Calculated properties

[DFT-r2SCAN] interstitial H at the Σ5 (310)[001] STGB in CaF2-type CoSi2, most stable site, one solute atom per 0.89 nm²: r_min(H–Co) measured from the solute = 1.61 Å, r_min(H–Si) measured from the solute = 1.92 Å, Bader charge of the H solute = -0.23 e, Voronoi cell volume of the H solute = 9.1 Å3
[HSE06-D3//r²SCAN+rVV10] HF/AlN(10-10)-(NH2,H) with one NH2 on every top Al and one H on every top N, coverage 1.08 per nm², reacted: split into F (unbound) and H (on N), 1 F-H bond opened (remark: not checked against measurements): reactive adsorption energy E_ads vs. gas-phase adsorbate (more negative = stronger binding) = -1.02 eV
[a collision-limit estimate on PBE0-D3(BJ)] the gas-phase reaction Hf(NEt2)4 → Hf(NEt2)3 + NEt2 (remark: not checked against measurements): log10 of an upper bound on the high-pressure rate constant in s⁻¹ at 200 °C = -20.5, log10 of an upper bound on the high-pressure rate constant in s⁻¹ at 300 °C = -13.3, log10 of an upper bound on the high-pressure rate constant in s⁻¹ at 400 °C = -8.3
[LAK on r²SCAN geometries] InGaZnO4 in a low-density amorphous state at 5.24 g/cm³, In atom (neighbours O at 2.02, 2.16, 2.20 and 2.38 Å; nearest metal In at 3.11 Å; 2.03 Å from the defect) with the most spin in its sphere at an O vacancy (charge +1; the missing O was bonded to 3 In and 1 Zn; nearest metals In at 1.6 Å, In at 2.0 Å, In at 2.8 Å, Zn at 2.8 Å and Zn at 3.3 Å) (remark: a learned potential made the glass; this form is never the stable one in HSE06): s-orbital spin population in the atom's PAW sphere = 0.065 electrons, np↑ − np↓ within the atomic PAW sphere = 0.065 electrons, d-orbital spin population in the atom's PAW sphere = 0.006 electrons
[r²SCAN+rVV10] hydroxylated m-HfO2(-111) with terminal and bridging OH coverages of 2.3 and 2.3 nm⁻², surface O atom (bonded to 3 Hf, and to Hf of the adsorbate; 1.3 Å below the adsorbate-free surface's top heavy atom) beside the adsorbed product of the step O-H* + Hf(OMe)4 → O-Hf(OMe)3* + MeOH, coverage 0.76 per nm² (remark: the product may have lower forms): shortest O–Hf bond length = 2.21 Å, longest O–Hf bond = 2.27 Å, oxygen–hafnium bond distance to the adsorbate = 2.13 Å
[DFT-r2SCAN] amorphous multicomponent oxide with In, Ga and Zn cations in a mole ratio of 5:1:3, In atom (with a share of the trapped electrons; neighbours O at 2.15, 2.16, 2.35 and 2.35 Å; nearest metal Zn at 2.96 Å; 1.63 Å from the defect) at an O vacancy holding one H (charge -1; as H on metal; the missing O was bonded to 1 Ga and 2 Zn; nearest metals In at 1.6 Å, In at 1.8 Å, Zn at 1.9 Å, Zn at 3.5 Å and In at 3.6 Å) (remark: a learned potential made the glass; it may ionize in a larger cell; metals trap two of the electrons, and in HSE06 such forms are almost never as stable as charge +1): number of s electrons gained within the atom's sphere on introducing the defect = 0.15
[HSE06-D3(BJ)//r²SCAN+rVV10] non-crystalline Al2O3 with 7.2 surface OH groups per square nanometer, reaction O-H* + MoO2Cl2 → O-MoO2Cl* + HCl at a full inhibitor layer of butyltrihydroxysilane (bound by Si(nBu)(OH)3 + OH* → SiC4H11O3* + H2O; 3.6 per nm²), less one molecule per cell,, 1.11 nm² cell (remark: not checked against measurements; one patch of a glass that a learned potential made; the separated products may be too high; the slab has a lower form): overall energy change of reaction from isolated reactants to isolated products = -0.46 eV
[LAK on r²SCAN geometries] Ga2O3 in the amorphous phase, Ga atom (neighbours O at 1.85, 1.88, 1.90 and 1.96 Å; nearest metal Ga at 2.99 Å; 3.76 Å from the defect) at an O vacancy (charge +1; the missing O was bonded to 3 Ga; nearest metals Ga at 1.7 Å, Ga at 1.7 Å, Ga at 1.8 Å, Ga at 3.7 Å and Ga at 3.7 Å) (remark: not checked against measurements; a learned potential made the glass; the isotropic part lacks core polarization; this form is never the stable one in HSE06): ⁶⁹Ga isotropic HFC constant = 105 MHz, smallest-magnitude ⁶⁹Ga A-tensor principal value = 100 MHz, intermediate-magnitude principal value of the ⁶⁹Ga hyperfine tensor = 101 MHz, largest-magnitude principal value of the ⁶⁹Ga hyperfine tensor = 113 MHz
[r²SCAN-D4//ωB97X-D3(BJ)] EI fragmentation Ge(SiH3)3 + e⁻ → [SiH3]⁺ + Ge(SiH3)2 + 2e⁻ (gas phase) (remark: not checked against measurements): thermodynamic energy threshold E_thr at 0 K = 10.77 eV
[rev-vdW-DF2] CH3N adsorbed on Al/Rh-terminated RhAl(110) (remark: this method missed its lab check): formation energy E_f with respect to gaseous CH4, NH3 and H2 = 0.67 eV
[DFT (LDA)] Nb-substituted SrHfO3 perovskite (2 Nb replacing Hf, 1 Sr vacancy, 8-f.u. cell), lowest arrangement found, stress-free, space group P1, pseudocubic axes a ≤ b ≤ c (remark: not checked against measurements; includes local shifts around the defects): average a-axis polar displacement of hafnium atoms = 0.004 Å, avg. Hf polar shift ∥ b = 0.007 Å, polar displacement parallel to c averaged over hafnium sites = 0.023 Å
[ωB97M(2)//PBE0-D3(BJ)] gas-phase reaction InCp3 + H2O → InCp2(OH) + CpH (remark: not checked against measurements): reaction enthalpy at 298 K = 21.2 kJ/mol
[r²SCAN-D4//ωB97X-D3(BJ)] reactant-side complex along the gas-phase reaction path from MoOF4 + Si(OH)2(OSiH3)2 to MoO(OSi(OH)(OSiH3)2)F3 + HF, singlet; second reactant: a molecular model of a geminal silanol; surface modeled: silica (remark: not checked against measurements): H_rel (298 K, separated reactants as zero) = -73.2 kJ/mol
[rev-vdW-DF2] the reaction SiHCl3* → SiHCl2* + Cl* on Ru(0001) (remark: this method missed its lab check; it probably has a faster way to split; the saddle is mainly another motion than the bond's breaking; further bonds break past the saddle): activation energy from the adsorbed reactant = 0.18 eV, ETS relative to the gas-phase reactant = -0.38 eV
[DFT-r2SCAN] amorphous multicomponent oxide with In, Ga and Zn cations in a mole ratio of 3:1:2, Zn atom (bonded to 4 O at 1.94 to 1.99 Å), defect-free, quenched sample 3 (remark: such values missed their lab check; a learned potential made the glass): electric quadrupole interaction constant C_Q(⁶⁷Zn) = -8.2 MHz, asymmetry parameter η of the electric field gradient tensor = 0.66
[scalar-relativistic r²SCAN] Pd–Ta pair (neutral atoms, isolated), lowest electronic state found, classical scattering by the repulsive part of the potential, Pd striking Ta at rest, by laboratory energy (remark: not checked against measurements): cross-section for nuclear stopping at an energy of 159 eV = 359 eV Å², cross-section for nuclear stopping at an energy of 476 eV = 725 eV Å², cross-section for nuclear stopping at an energy of 1588 eV = 1440 eV Å², cross-section for nuclear stopping at an energy of 4764 eV = 2460 eV Å²
[transition-state theory on optB88-vdW//r²SCAN+rVV10] amorphous WO3 with 4.1 OH per nm² (a model of tungsten's native oxide), HfCl4 adsorbed on a full inhibitor layer of acetic acid (bound by AcOH + OH* → C2H3O2* + H2O; 3.4 per nm²), less one molecule per cell,, 1.46 nm² cell (remark: not checked against measurements; a structure isn't fully relaxed; one patch of a glass that a learned potential made; with estimated vibrations): activation energy of non-dissociative desorption at 250 °C (Arrhenius) = 1.34 eV, log10 of the molecular desorption rate constant in s⁻¹ at 150 °C = 1.1, log10 of the molecular desorption rate constant in s⁻¹ at 250 °C = 4.1, log10 of the molecular desorption rate constant in s⁻¹ at 350 °C = 6.2
[scalar-relativistic MP2] an isolated pair of neutral Cr and Se atoms, lowest electronic state found, relative to the separate atoms (remark: not checked against measurements): V(r = 0.9 Å) = 173.5 eV, V(r = 1 Å) = 107.0 eV, V(r = 1.1 Å) = 68.52 eV, V(r = 1.2 Å) = 43.30 eV, V(r = 1.3 Å) = 26.76 eV, V(r = 1.4 Å) = 15.97 eV
[DD-RSH-CAM] zinc-blende GaAs (F-43m, cubic), Ta on the Ga site: minimum stable charge q_min = 0.00 e
[ωB97M-V//ωB97X-D3(BJ)] gas-phase dissociative electron attachment e⁻ + Sn(O)Me2 → Sn(O)Me⁻ + CH3 (remark: not checked against measurements): thermodynamic energy threshold E_thr at 0 K = 0.08 eV
[ωB97M-V/SMD//B3LYP-D4] HF attack on a Ga(OH)2(H2O)-PH2 cluster representing GaP with Ga–P bond rupture in aqueous medium, no further explicit waters, etchant at 1 mol/L, a path on which the metal first binds the new group (remark: this method missed its lab check; includes the metal's uptake of water; the metal may hold too few waters): electronic energy of the pre-reaction complex with respect to the separated reactants = -53.9 kJ/mol, electronic energy change from the isolated reactants to the first TS (gallium–fluorine bond formation and hydrogen transfer) = -20.8 kJ/mol, electronic energy of INT1 (scissile bond intact, new group other than water bound to the metal) relative to the isolated reactants = -85.0 kJ/mol, relative electronic energy of TS2 (2 H transfers, separated reactants as zero) = 9.1 kJ/mol, electronic energy of the second intermediate (bond intact, new non-water ligand on the metal) relative to separated reactants = -54.9 kJ/mol, third-step (Ga–P bond scission) transition-state electronic energy relative to the reactants at infinite separation = -34.4 kJ/mol
[rev-vdW-DF2] HN(CH3)2 adsorbate on the Ni/Si-terminated NiSi(111) facet (remark: this method missed its lab check): Ead (negative = bound) = -1.55 eV, formation energy E_f with respect to gaseous CH4, NH3 and H2 = 0.34 eV
[HSE06 on r²SCAN+rVV10 geometries] zinc blende AlN doped with 16.7% In on the cation sites, stress-free, one quasi-random Al40In8N48 cell (remark: not checked against measurements): VBM relative to wurtzite, aligned at the anions = 0.12 eV, E_CBM − E_CBM(wurtzite), aligned at the anions = -0.21 eV
[r²SCAN+rVV10//rev-vdW-DF2] surface reaction CHCHCHCC* + O* ⟶ CCHCHCC* + OH* on the Mo(111) slab (remark: the same calculation in rev-vdW-DF2 missed its lab check): activation barrier with respect to the separately adsorbed reactants = 0.92 eV